Computed values

| compound | space group | case | method | remark | result |
|---|---|---|---|---|---|
| Sn₂BiSbTe₅ | R3m | - | vdW-DF-cx | - | theoretical band gap 0.0 eV |
| TaCr₂ | Fd3̄m | +1.5% biaxial strain parallel to (111) | DFT (PBEsol) | without LO-TO splitting | highest Γ-point phonon frequency 410 cm⁻¹ |